Calculated properties

Task: estimate the r2SCAN+rVV10 result for P on Sb's site in rhombohedral Sb2Te3 (R-3m).
Answer: d_NN(P–Te) at q = 0 2.63 Å and P dopant offset from the lattice site at q = 0 0.13 Å